DFT results

* beta-carborundum, zinc on the silicon site, 3C structure, Q = +1, electron spin 3/2, defect symmetry roughly Td (-43m): DD-PBE0 on HSE06 geometries N↑ − N↓ summed over all C atoms 2.64 electrons, N↑ − N↓ summed over all Si atoms 0.14 electrons, N↑ − N↓ summed over all Zn atoms 0.23 electrons